DFT results

WC gives a (001) slab of cubic PdAsS (No. 198) (11.8 Å film) an ionization energy of 5.10 eV.
HSE gives a (100) slab of orthorhombic RbNa2H3 (No. 71) (7.6 Å film) an ionization energy of 4.55 eV.
HSE gives a (10-10) slab of hexagonal Na3Ba3AsSb2 (No. 189) (14.4 Å film) an ionization energy of 3.07 eV.
HISS gives a (001) slab of monoclinic Sr2Sc2O5 (No. 12) (11.1 Å film) an ionization energy of 6.80 eV.
WC gives the (110) surface of CdCN2 (I-42d) (10.3 Å film) an ionization energy of 5.92 eV.
PBEsol+D3(BJ) predicts that a (100) slab of alpha-magnesium sesquicarbide (13.2 Å film) has an ionization energy of 4.83 eV.
rVV10 gives a sheet of W2SnS5Te (Cm) (1 layer) (remark: doubtful) an ionization energy of 5.90 eV.
HSE predicts that the (100) surface of HfSnGe2O8 (Cmmm) (9.7 Å film) has an ionization energy of 8.81 eV.